According to DD-PBE0 on HSE06 geometries, the point defect Na$_{Al}$ in wurtzite AlN (P6$_3$mc) (charge +1, spin 3/2, about C3v symmetry, nucleus: N with 3 Al at 1.88 to 1.91 Å and 1 Na at 2.19 Å, with the most spin, mean of 3 alike) has a ¹⁴N Fermi contact hyperfine constant of 6.09 MHz, a ¹⁴N anisotropic hyperfine constant b (A∥ = a + 2b) of 11.4 MHz, a C$_Q$(¹⁴N) of 5.11 MHz and a Voronoi spin population of the atom of 0.724 electrons. According to r²SCAN on HSE06 geometries, the point defect W$_{Ga}$ in wurtzite GaN (charge +1, spin 1, about C3v symmetry, nucleus: N with 4 Ga at 1.94 to 1.95 Å, 4.99 Å from the atom with the most spin, mean of 3 alike) (remark: in a test radical the isotropic part was over 25% off the all-electron value) has a ¹⁴N Fermi contact hyperfine constant of 1.23 MHz and a ¹⁴N anisotropic hyperfine constant b (A∥ = a + 2b) of 0.14 MHz. At the PBEsol on HSE06 geometries level, the (C$_{N}$–v$_{B}$) defect complex in hexagonal BN (at the measured lattice, charge -1, spin 1/2, about C1 symmetry, nucleus: N with 3 B at 1.42 to 1.63 Å, part of the defect, 2.82 Å from the atom with the most spin) (remark: a lower, rearranged state exists) shows a ¹⁴N Fermi contact hyperfine constant of 0.13 MHz, a ¹⁴N anisotropic hyperfine constant b (A∥ = a + 2b) of 0.39 MHz, a C$_Q$(¹⁴N) of -2.45 MHz and a Voronoi spin population of the atom of 0.005 electrons. At the r²SCAN on HSE06 geometries level, the (Mg$_{Si}$–Si$_{N}$) defect complex in beta-N$_4$Si$_3$ (P6$_3$/m) (charge -2, spin 1/2, on the N site with 3 Si at a mean 1.74 Å, about Cs symmetry, nucleus: N with 3 Si at 1.69 to 1.78 Å, 2.83 Å from the atom with the most spin, mean of 2 alike) (remark: in a test radical the isotropic part was over 25% off the all-electron value) shows a ¹⁴N Fermi contact hyperfine constant of 25.6 MHz and a ¹⁴N anisotropic hyperfine constant b (A∥ = a + 2b) of 3.01 MHz. According to DD-PBE0 on HSE06 geometries, the (N$_{O}$–Zr$_{Hf}$) defect complex in baddeleyite-type HfO$_2$ (charge +2, spin 1/2, on the O site with 3 Hf at a mean 2.08 Å, about C1 symmetry, nucleus: N with 1 O at 1.38 Å, 1 Zr at 2.15 Å and 1 Hf at 2.24 Å, part of the defect and with the most spin) has a ¹⁴N Fermi contact hyperfine constant of 32.4 MHz, a ¹⁴N anisotropic hyperfine constant b (A∥ = a + 2b) of 39.9 MHz, a C$_Q$(¹⁴N) of -6.91 MHz and a Voronoi spin population of the atom of 0.773 electrons.